Calculated properties

fluorinated α-Al₂O₃(0001) with 10.2 F/nm², ligand transfer F* + TiCl4 → Cl* + TiFCl3, which hands Cl to a top Al atom (originally bonded to 2 O and 2 F), 1.37 nm² cell by RPBE//r2SCAN+rVV10 (remark: r2SCAN+rVV10 missed its lab check on barriers; a higher saddle may lie on the way; a lower path may exist; a more strongly bound state lies off this path; the starting site has a lower form) => overall barrier height with desorption, max(Ej − Ei) for state j after state i 0.33 eV
amorphous Ga-Zn oxide (Ga:Zn = 2:1), Zn atom (bonded to 4 O and 1 H; to 4 O without the defect; 1.93 Å from the defect) at an O vacancy holding two H (charge 0; as two H on metals; the missing O was bonded to 2 Ga and 2 Zn; nearest metals Ga at 2.2 Å, Ga at 2.4 Å, Zn at 2.5 Å, Zn at 2.6 Å and Ga at 3.6 Å) by r2SCAN (remark: such values missed their lab check; a learned potential made the glass) => QCC C_Q for Zn-67 -15.8 MHz, electric-field-gradient (EFG) asymmetry η 0.62
wurtzite BeO (P6₃mc, hexagonal), Cr_{Be} center, charge -1, 5 unpaired electrons by r2SCAN + T-matrix (remark: not checked against measurements; the defect's scattering is probably a little low; a charged defect's resonance can depend on the cell's size; leaves out scattering by the defect's spin or reorientation) => lowest frequency of resonant phonon scattering, identified from phase shifts, sharp or broad 3.9 THz
short-circuited Mo(110)/ZrO₂(001)/Mo(110) capacitor with a polar Pca2_1 film, 8 cation planes thick, bcc Mo strained to fit the film, abrupt single-domain model, polarization counted from cubic fluorite, with 1/2 O removed and 1/2 N added for each outermost cation at its top interface, polarized away from the top interface, at the interface that the polarization points away from by r2SCAN+rVV10 (remark: not checked against measurements) => d(outermost film cations–first electrode plane) 2.84 Å, buckling of the interfacial electrode plane 0.30 Å, areal charge density σ of the nearer electrode half from Bader analysis 3.96 e/nm², Bader atomic charge averaged over the film's outermost N atoms -1.45 e, Bader atomic charge averaged over the film's outermost O atoms -1.24 e, maximum height of the film's N atoms above its outermost cation plane 1.60 Å
amorphous indium gallium oxide with an atomic In:Ga ratio of 3:1, O atom (neighbours In at 2.05 Å (which has 5 O), In at 2.06 Å (5 O), In at 2.10 Å (6 O)), defect-free, quenched sample 7, 1 eV broadening, energy scale calibrated to ZnO's measured peak by LAK with a full core hole on r2SCAN geometries (remark: not checked against measurements; a learned potential made the glass) => absolute height of the 1st of 3 peaks in the oxygen K-edge absorption spectrum 0.95 Mb, O K-edge XANES peak height (absolute cross section, 2nd of 3 peaks) 0.71 Mb, O K-edge XAS peak height (absolute cross section, 3rd of 3 peaks) 0.39 Mb
gas-phase dissociative ionization e⁻ + Pt(OH)(dmap) → Pt(OH)⁺ + dmap + 2 e⁻, dmap: 1-dimethylamino-2-propoxo by B2GP-PLYP-D3(BJ)//ωB97X-D3(BJ) (remark: not checked against measurements) => thermodynamic energy threshold E_thr at 0 K 13.66 eV
amorphous In-Ga-Zn oxide (In:Ga:Zn = 1:1:2), H on metal at interstitial H (charge -1) by r2SCAN (remark: such values missed their lab check, which had only other elements; a learned potential made the glass; some sites include a lasting rearrangement of the glass; most sites probably have a lower form) => magnitude of the ²H quadrupole coupling constant C_Q (e²qQ/h), mean of 10 sites bonded to 1 In and 1 Zn 0.062 MHz, mean abs(C_Q) of ²H over 7 sites coordinated by 2 Zn 0.044 MHz
C2H4 adsorbed on Ir(100) by rev-vdW-DF2 => minimum adsorbate–surface C–Ir distance 2.15 Å, C–H bond distance in the adsorbate 1.10 Å, C-C bond length of the adsorbed species 1.49 Å
monoclinic ZrO₂, Sc_{Zr} center, charge 0, spin 1/2, about C1 symmetry by r2SCAN on HSE06 geometries (remark: a lower, rearranged state exists) => net unpaired spin on all oxygen atoms combined 1.05 electrons, net unpaired spin on all scandium atoms combined -0.01 electrons, net unpaired spin on all zirconium atoms combined -0.04 electrons
cubic SrTiO₃ (Pm-3m) doped with Cl on 4.17% of the O sites (2.1×10²¹ cm⁻³), periodic array of neutral dopants, at the undoped r2SCAN lattice, no spin-orbit coupling by TASK on r2SCAN geometries (remark: not checked against measurements; forms that distort the whole host were lower; the Fermi level is uncertain) => Fermi energy measured from the bottom of the conduction band 0.177 eV
3C-SiC, Be_{Si} center, 3C polytype, charge -1, spin 1/2, about C3v symmetry, nucleus: Si with 4 C at 1.86 to 1.90 Å, 1.86 Å from the atom with the most spin, mean of 3 alike by PBEsol on HSE06 geometries => Voronoi atomic spin population ρ 0.009 electrons
cubic ZrN (Fm-3m, cubic), Ar diffusing interstitially, at rest Ar takes a site of N and pushes that atom out, at the highest saddle for diffusion in three dimensions, Ar next to 4 N and 6 Zr, host N displaced off the lattice sites by r2SCAN => QTAIM atomic charge q(Ar) -0.30 e, QTAIM atomic basin volume of Ar 14.7 Å3
surface reaction Al(CH₃CH(CH₂)CH₃)(Cp)(ads) → Al(Cp)(ads) + CH₃CH(CH₂)CH₃(ads) on RuAl(110) with Al/Ru termination by rev-vdW-DF2 (remark: this method puts whole depositions too far uphill; an adsorbate's ring lies on the surface, and has nearly left its metal) => energy of reaction with all species adsorbed separately 0.05 eV
orthorhombic Ni₂Si (Pnma, orthorhombic), Ar diffusing interstitially, at rest Ar takes a site of Si and pushes that atom out, at the highest saddle for diffusion in three dimensions, Ar next to 4 Ni and 2 Si, host Si displaced off the lattice sites by r2SCAN => d_min(Ar-Ni) 2.19 Å, d_min(Ar-Si) 2.43 Å, off-center displacement of Ar from the vacancy at the nearest ideal Si site 1.50 Å
2H-WSe₂ (P6₃/mmc, hexagonal), P_{Se}-Nb_{W} pair, 2H polytype, at the measured lattice, charge 0, atom: Se with 2 W at 2.53 Å, 1 Nb at 2.59 Å and 1 P at 3.21 Å, 2.6 Å from the defect by r2SCAN => ground-state partial charge on selenium from Bader analysis -0.60 e
wurtzite GaN (P63mc), As on N's site next to Li on Ga's site, charge -1, spin 1/2, about C3v symmetry, nucleus: Ga with 3 N at 1.93 to 1.95 Å and 1 As at 2.30 Å, 2.3 Å from the atom with the most spin, mean of 3 alike by DD-PBE0 on HSE06 geometries (remark: the isotropic part lacks core polarization) => A_iso(⁶⁹Ga) -3.65 MHz, b(⁶⁹Ga) (axial hf term, A∥ = a + 2b) 7.18 MHz